At the r2SCAN with semicore states level, an O atom (bonded to 1 In, 2 Ga and 1 Zn at 1.88 to 2.27 Å) in a-InGaZnO (In:Ga:Zn = 1:4:1) (defect-free quenched configuration #8) (remark: such values missed their lab check; a learned potential made the glass) shows a quadrupole coupling C_Q of ¹⁷O of 1.75 MHz. According to LAK on r2SCAN geometries, an O atom (bonded to 3 Ga; 3.38 Å from the defect) at an O vacancy (charge +2; the missing O was bonded to 1 In and 2 Ga; nearest metals Ga at 2.0 Å, Ga at 2.3 Å, In at 2.5 Å, Ga at 2.9 Å and Ga at 3.1 Å) in amorphous In-Ga mixed oxide with a molar In-to-Ga ratio of 1:2 (remark: such values missed their lab check; a learned potential made the glass) has a quadrupole coupling C_Q of ¹⁷O of 5.09 MHz. At the HSE06 on r2SCAN geometries level, an O atom (bonded to 3 Ga; 2.76 Å from the defect) at an O vacancy holding one H (charge -1; as H on metal; the missing O was bonded to 3 Ga; nearest metals Ga at 2.0 Å, Ga at 2.2 Å, Ga at 2.2 Å, Ga at 3.4 Å and In at 3.5 Å) in amorphous In-Ga mixed oxide with a molar In-to-Ga ratio of 1:5 (remark: such values missed their lab check; a learned potential made the glass; it may ionize in a larger cell; metals trap two of the electrons, and in HSE06 such forms are almost never as stable as charge +1) shows a quadrupole coupling C_Q of ¹⁷O of 4.87 MHz. At the r2SCAN level, an O atom (bonded to 2 In and 1 Zn; 3.97 Å from the defect) at an O vacancy holding one H (charge +1; as H on metal; the missing O was bonded to 1 In, 1 Ga and 1 Zn; nearest metals Zn at 1.9 Å, In at 2.2 Å, In at 3.0 Å, Zn at 3.1 Å and Zn at 3.1 Å) in a-InGaZnO (In:Ga:Zn = 2:1:3) (remark: such values missed their lab check; a learned potential made the glass; includes a lasting rearrangement of the glass) shows a quadrupole coupling C_Q of ¹⁷O of 4.64 MHz and a field-gradient asymmetry η of 0.42.